{"compound": "Ba6Bi2PTe", "space_group": "P21/c, #14", "method": "r²SCAN+rVV10", "density of states at the Fermi energy including spin-orbit interaction [per eV per atom]": 0.30}
{"compound": "WNi3", "space_group": "Pmmn", "method": "r²SCAN", "density of states at the Fermi energy including spin-orbit interaction [per eV per atom]": 0.64, "atomisation energy per atom including spin-orbit effects [eV per atom]": 5.39}